Computed values

hydroxylated monoclinic HfO2(-111), with 2.3 terminal OH and 2.3 bridging OH per nm², surface Hf atom (bonded to 6 O, and to N of the adsorbate; 1.5 Å below the adsorbate-free surface's top heavy atom) beside intact adsorbed SiMe3(NHSiMe3), coverage 0.76 per nm² by HSE06 ΔSCF on r2SCAN+rVV10 geometries (remark: its lab check passed, but had no case like this; less sure for a transition metal in a compound) => core-level Hf 4f7/2 binding-energy shift (relative to the substrate's own line) 0.15 eV
α-cristobalite SiO2(101) with 4.9 single silanols per nm², Hf atom (in Br2HHfS; bonded to S and 2 Br, and to 2 O of the surface) of the adsorbed product of the step O-HfBr3* + H2S → O-HfBr2(SH)* + HBr (earlier: HfBr4 binds at O-H and loses Br as HBr), coverage 0.61 per nm² by HSE06 ΔSCF on r2SCAN+rVV10 geometries (remark: not checked against measurements; the product may have lower forms; less sure for a transition metal in a compound) => core-level Hf 4f7/2 binding-energy shift (relative to Hf bonded to 4 Br in gaseous HfBr4) -0.99 eV